DFT results

Calculations on Ag_Cu in cubic YCu in Pm-3m (site fraction 1/16) with PET-MAD-S 1.6 (machine-learned potential) yield a substitution energy of -0.09 eV. Calculations on a 2D form of monoclinic In4Se3S in C2/m (1-layer-thick film) with DFT (LDA) (remark: doubtful) yield an E_vac − E_CBM of 4.78 eV. Calculations on a (100)-oriented surface of murashkoite (FeP) (10.2 Å thick) with AM05 (remark: not the ground state) yield a net spin moment of 0.38 μB/atom. Calculations on monoclinic LiSbSe2(010) in P21/m (11.5 Å thick) with rev-vdW-DF2 yield an E_vac − E_CBM of 4.72 eV. With DFT (PBE), we obtain for rhombohedral Zn2SSe(11-20) in R3m (4.0 Å thick) an average nearest-neighbor distance ⟨d_NN⟩ of 2.307 Å, a film thickness measured between the outermost atomic centers of 2.508 Å and a shortest interatomic contact of 2.269 Å. With DFT (PBEsol), we obtain for trigonal WRuN2 in P3m1 a mean density of states in a window of roughly ±0.4 eV centred on E_F of 0.533 states/eV per atom. With DFT (PBE), we obtain for Sn_Ga (site 1 of 3) in trigonal Ga3Al3P2As4 in P3m1 (site fraction 1/9) (remark: doubtful: it includes the strain energy of another functional's geometry) a substitution energy of 1.44 eV. With vdW-DF, we obtain for LiNbO3-type LiTaO3(11-20) (10.4 Å thick) (remark: doubtful: it includes the strain energy of another functional's geometry) a surface energy per unit area of 1.25 J m⁻².